Simulation summary

LAK run on Cu3Au-type SnNi3, r2SCAN-optimized geometry finished: ballistic conductance per unit area across the (001) plane = 0.246 ×10¹⁵ S/m², ballistic conductance per unit area across the (110) plane = 0.272 ×10¹⁵ S/m², ballistic conductance per unit area across the (111) plane = 0.272 ×10¹⁵ S/m²